Calculated properties

Calculations on N(C) in CGe6Si3 (space group I-4m2, No. 119) (1 of 5 replaced) with DFT-HSE06 yield a density of states within about 0.4 eV of the Fermi level of 0.065 states/eV per atom. With DFT-r2SCAN, we obtain for CrMo2N2Nb (space group P4mm, No. 99) (remark: doubtful) a net magnetic moment of 0.36 μB/atom. With DFT-HSE06, we obtain for As substituting for P in a sheet of GeP (1 in 18) an electron affinity of 4.05 eV. Calculations on the (110) surface of chalcopyrite AgInSe2 (space group I-42d) (4.3 Å film) with DFT-HSE06 yield an electron affinity of 3.70 eV. With rev-vdW-DF2, we obtain for ScTi2Zn6(10-10) (space group P6/mmm, No. 191) (thickness t = 19.1 Å) a calculated band gap of 0.00 eV. Calculations on a freestanding sheet of 2H-S2V (3-layer) with DFT (LDA) yield a net magnetic moment of 0.00 μB/atom. Calculations on Y substituting for Hf (3-fold site) in Hf4BiAsP2 (space group P-6m2) (1 in 16) with DFT-r2SCAN yield a substitution energy of -0.64 eV. With DFT-HSE06, we obtain for MoO4Sr(001) (space group P21/c, No. 14) (thickness t = 7.0 Å) an ionization energy of 8.28 eV. Calculations on Ge2Nb3SiTi3 (space group P31m, No. 157) with MS-B86bl yield a density of states within about 0.4 eV of the Fermi level of 0.762 states/eV per atom. Calculations on Ni(Cu) in CuGaTa4 (space group I422, No. 97) (1 of 4 replaced) with r2SCAN+rVV10 yield a substitution energy of -0.58 eV. Calculations on a (0001) thin film of RuV2 (≈13-Å-thick layer, film plane {111} in the underlying cubic frame, outermost V exchanged for Nb) with DFT (LDA) yield a work function of 3.20 eV. Calculations on ordered ZrPtGa0.5Al0.5 (space group P-6m2, No. 187) with r2SCAN+SOC yield a density of states within about 0.4 eV of the Fermi level of 0.630 states/eV per atom. With PET-MAD-S 1.6 (machine-learned potential), we obtain for GeSc5Te5 (space group C2/m, No. 12) a shear modulus (Hill average) of 37.19 GPa, a Young's modulus (Hill average) of 89.91 GPa, a Poisson's ratio (Hill average) of 0.209, a longitudinal speed of sound in a polycrystal of 4.377 km/s, a transverse speed of sound in a polycrystal of 2.655 km/s and an elastic Debye temperature of 292.0 K. Calculations on Mo(Ge) in L12 GeNi3 (space group Pm-3m, No. 221) (25% Mo doping) with mBEEF yield a density of states within about 0.4 eV of the Fermi level of 0.692 states/eV per atom. With DFT-r2SCAN, we obtain for V(Ge)⁰ in Ba3Ge2Zn4 (space group C2/m, No. 12) (27-atom supercell, referenced to the pure elements) a formation energy of 1.93 eV. Calculations on CrKTe2 (space group R-3m, No. 166) with rMS-RPBEl yield a largest spin moment on one atom of 3.286 μB.